| compound | symmetry | functional | remark | atomic volume [Å³ per atom] |
|---|---|---|---|---|
| SnCuO2 | P4mm | DFT-LDA | doubtful: it relaxed to a cell whose proportions differ from the given one's by over 8% | 13.6 |
| Au₂Hg₆SO₃ | Pmm2 | PBE+D3(BJ) | - | 20.6 |